DFT results

According to one-shot HSE06 on r2SCAN+rVV10 orbitals and geometries, a free-standing (111) film of 2 cation layers cut from polar orthorhombic (Pca21) HfO2 (polar axis c, bare) (remark: not checked against measurements; the k-mesh can miss a band edge) has an electron affinity from the bulk CBM at the positive polar surface of 1.44 eV and a bulk-based EA of the negatively polarized surface of 2.26 eV.